CaY8 [I4/mmm], neutral N_i, 27-atom supercell, Y-rich conditions by MACE-MPA-0 (machine-learned potential) => E_form -3.1 eV
SiGe [Pmma] by PBEsol => computed band-gap energy 0.3 eV; vs experiment: Si0.5Ge0.5 (alloy, amorphous): optical gap 1.45 eV (film, hydrogenated a-Si,Ge:H, about 50 at.% Ge, glow discharge, Tauc plot)
In3Ga4P2As5 [Cm] by MACE-MPA-0 (machine-learned potential) => volume 25 Å³/atom
PdTe [R3m], neutral Va_Te, calculated in a cell of 30 atoms by r2SCAN => mean outward relaxation of the nearest neighbours around the defect 0.050 angstrom, displacement d_max of the most displaced host atom 0.124 angstrom
Cu3SbSe4 [P-43m], neutral Sb_Se, 32-atom supercell, referenced to the pure elements by LDA (remark: doubtful: it includes the strain energy of another functional's geometry) => E_form 0.9 eV
MgPt8 [I4/mmm], (110) surface, 17.6 Å film by HSE06 => computed band-gap energy 0.0 eV
TiCoNi2Al4 [P4/mmm] by LDA => density of electronic states g(E) within roughly 0.4 eV on either side of the Fermi level 0.589 states/eV per atom
SrLa2Sn2 [P4/mbm] by r2SCAN => E_f -0.8 eV/atom
Cs3ScF6 [Fm-3m] by HISS => computed band-gap energy 9.2 eV
In7GaAs4Sb4 [Pm], Ge_As (site 1 of 4), substituted fraction x = 1/8 by SCAN+rVV10 => computed ε(lowest unoccupied) − ε(highest occupied) 0.000 eV
monoclinic AlNbO4 [C2/m] by PET-OMAD-S (machine-learned potential) => volume 12 Å³/atom
D019 WIr3, Ti_Ir, substituted fraction x = 1/18 by HISS+SOC => density of electronic states g(E) within roughly 0.4 eV on either side of the Fermi level 0.437 states/eV per atom